* non-crystalline SiO₂ with 4.1 surface OH groups per square nanometer, reaction O-H* + Y(MeCp)3 → O-Y(MeCp)2* + MeCpH (Y(MeCp)3 = tris(methylcyclopentadienyl)yttrium), slab cell with a surface area of 1.45 nm²: r²SCAN+rVV10 (remark: not checked against measurements; one patch of a glass that a learned potential made; the slab has a lower form) energy change of reaction from isolated reactants to adsorbed products -1.69 eV, overall energy change of reaction from isolated reactants to isolated products -0.75 eV, overall energy change from isolated reactants to isolated products (with annealing of the surface) -1.30 eV, by-product desorption energy 0.94 eV
* clean ruthenium (0001) surface, reaction Ru(EtCp)2 → C14H17Ru* + H* (by C-H scission; Ru(EtCp)2 = bis(ethylcyclopentadienyl)ruthenium) at a full inhibitor layer of butyl(dimethylamino)dimethylsilane (bound by SiMe2(nBu)(NMe2) → SiC8H20N* + ½ H2; 1.9 per nm²), less one molecule per cell,, slab cell with a surface area of 1.57 nm²: rev-vdW-DF2//r²SCAN+rVV10 (remark: not checked against measurements; the inhibitors move aside, over an unknown barrier) energy change of reaction from isolated reactants to adsorbed products -2.44 eV
* clean tungsten (110) surface, reaction HfCl4 → HfCl3* + Cl* at a full inhibitor layer of CF3C2H4SH (bound by CF3C2H4SH → C3H4SF3* + ½ H2; 6.1 per nm²), slab cell with a surface area of 1.48 nm²: optB88-vdW//r²SCAN+rVV10 (remark: not checked against measurements; a product has no bond to the surface, and might desorb; includes a rearrangement of the surface; the inhibitors move aside, over an unknown barrier) energy change of reaction from isolated reactants to adsorbed products 0.23 eV
* a-HfO₂ with 6.7 F/nm², reaction HfCl4 → HfCl3* + Cl*, slab cell with a surface area of 1.19 nm²: optB88-vdW//r²SCAN+rVV10 (remark: not checked against measurements; one patch of a glass that a learned potential made; the slab has a lower form) energy change of reaction from isolated reactants to adsorbed products -1.71 eV
* amorphous MoO₃ with 4.1 OH/nm² (model of the native oxide on Mo), reaction Ru(EtCp)2 → C14H17Ru* + H* (by C-H scission; Ru(EtCp)2 = bis(ethylcyclopentadienyl)ruthenium) at a full inhibitor layer of 3-hexyne (bound by hexyne + H* → C6H11*; 2.7 per nm²), slab cell with a surface area of 1.46 nm²: r²SCAN+rVV10 (remark: not checked against measurements; one patch of a glass that a learned potential made) energy change of reaction from isolated reactants to adsorbed products -0.19 eV
* amorphous Si₃N₄ film surface with NH₂ and NH site densities of 4.3 and 4.3 nm⁻², respectively, reaction Ru(acac)2(CO)2 → Ru(acac)2(CO)* + CO (Ru(acac)2(CO)2 = bis(acetylacetonato)dicarbonylruthenium), slab cell with a surface area of 2.33 nm²: HSE06-D3(BJ)//r²SCAN+rVV10 (remark: not checked against measurements; its edge-sharing tetrahedra may be unusually reactive; one patch of a glass that a learned potential made; the slab has a lower form) energy change of reaction from isolated reactants to adsorbed products -0.50 eV, overall energy change of reaction from isolated reactants to isolated products -0.21 eV, by-product desorption energy 0.29 eV
* Cu(100)-c(2×2)-Cl (fourfold hollow sites), reaction MoO2Cl2 → MoOCl2* + O*, slab cell with a surface area of 1.01 nm²: optB88-vdW//r²SCAN+rVV10 (remark: not checked against measurements) energy change of reaction from isolated reactants to adsorbed products 1.56 eV
* CoSi₂(111) (bare, Si-Co-Si termination), reaction Hf(NMe2)4 → Hf(NMe2)3* + NMe2* (Hf(NMe2)4 = tetrakis(dimethylamido)hafnium) at a full inhibitor layer of aniline (bound by aniline → C6H6N* + H*; 3.6 per nm²), less one molecule per cell,, slab cell with a surface area of 1.10 nm²: r²SCAN+rVV10 (remark: not checked against measurements) energy change of reaction from isolated reactants to adsorbed products 1.11 eV
* disordered RuO2 layer on Ru(0001), with 3.8 OH per nm² (a model of ruthenium's native oxide), reaction C2H3O2* → CH3* + CO2 at a full inhibitor layer of acetic acid (bound by AcOH + OH* → C2H3O2* + H2O; 3.8 per nm²), 1.57 nm² cell: RPBE//r²SCAN+rVV10 (remark: r2SCAN+rVV10 missed its lab check on layers' densities and losses; its electronic state is in doubt; one patch of a glass that a learned potential made) reaction energy to the adsorbed products 0.59 eV, reaction energy including product desorption 0.42 eV, by-product desorption energy -0.18 eV
* bare Mo(110), reaction [C5H4N]* + MoF6 → F* + [C5H4N]MoF5* at a full inhibitor layer of pyridine (bound by pyridine → C5H4N* + ½ H2; 4.6 per nm²), 1.54 nm² cell: optB88-vdW//r²SCAN+rVV10 (remark: not checked against measurements) energy change of reaction from isolated reactants to adsorbed products -1.11 eV
* Si(100)-(2×1), with one NH2 and one H on each dimer, and every NH2 on the same side of the row, reaction [C4H9S]* + HfCl4 → Cl* + [C4H9S]HfCl3 at a full inhibitor layer of butanethiol (bound by BuSH + NH2* → C4H9S* + NH3; 3.4 per nm²), less one molecule per cell,, 1.18 nm² cell: ωB97M-V//r²SCAN+rVV10 (remark: not checked against measurements) energy change of reaction from isolated reactants to adsorbed products -0.86 eV
* pristine (100) surface of TiN, reaction [C4H9S]* + ZnEt2 → Et* + [C4H9S]ZnEt (ZnEt2 = diethylzinc) at a full inhibitor layer of butanethiol (bound by BuSH → C4H9S* + ½ H2; 5.6 per nm²), slab cell with a surface area of 1.78 nm²: r²SCAN+rVV10 (remark: not checked against measurements; other bonds change too; the reference layer relaxed to a lower form) overall energy change of reaction from isolated reactants to isolated products 2.08 eV
* Ge(100) (2×1) reconstructed surface with every dimer atom capped by one H, reaction Ru(tmm)(CO)3 → Ru(tmm)(CO)2* + CO (Ru(tmm)(CO)3 = tricarbonyl(trimethylenemethane)ruthenium), slab cell with a surface area of 1.28 nm²: r²SCAN+rVV10 (remark: not checked against measurements) energy change of reaction from isolated reactants to adsorbed products 0.43 eV, overall energy change of reaction from isolated reactants to isolated products 0.54 eV, by-product desorption energy 0.10 eV
* (0001) surface of wurtzite CoO bearing 5.7 bridging OH groups per square nanometre, representing cobalt native oxide, reaction Ru(tmm)(CO)3 → Ru(tmm)(CO)2* + CO (Ru(tmm)(CO)3 = tricarbonyl(trimethylenemethane)ruthenium) at a full inhibitor layer of 3-hexyne (bound by hexyne + H* → C6H11*; 2.8 per nm²), less one molecule per cell,, slab cell with a surface area of 1.40 nm²: rev-vdW-DF2//r²SCAN+rVV10 (remark: not checked against measurements; this method nearly closes the oxide's gap) energy change of reaction from isolated reactants to adsorbed products 0.63 eV, overall energy change of reaction from isolated reactants to isolated products 0.62 eV
* amorphous Al₂O₃ at 7.2 OH per nm² with surface O-MoOF₃* formed via O-H* + MoOF₄ → O-MoOF₃* + HF, reaction MoOF3* + H2 → MoHOF2* + HF, slab cell with a surface area of 1.11 nm²: HSE06-D3(BJ)//r²SCAN+rVV10 (remark: not checked against measurements; one patch of a glass that a learned potential made; the slab has a lower form) energy change of reaction from isolated reactants to adsorbed products 0.89 eV, overall energy change of reaction from isolated reactants to isolated products 1.08 eV, by-product desorption energy 0.19 eV
* clean platinum (111) surface, reaction [C5H4N]* + MoCl5 → Cl* + [C5H4N]MoCl4* at a full inhibitor layer of pyridine (bound by pyridine → C5H4N* + ½ H2; 4.2 per nm²), slab cell with a surface area of 1.67 nm²: optB88-vdW//r²SCAN+rVV10 (remark: not checked against measurements) energy change of reaction from isolated reactants to adsorbed products -0.44 eV